When the reaction SiH4(g) → SiH3* + H* (dissociative adsorption; SiH3 goes to the Sb atom and H to the In atom) at two bonded surface atoms (bare In and bare Sb) on clean InSb (110) facet (1.80 nm² cell) is calculated with r²SCAN+rVV10, the length of the new Si-Sb bond in the product is 2.60 Å and the length of the new H-In bond in the product is 1.75 Å.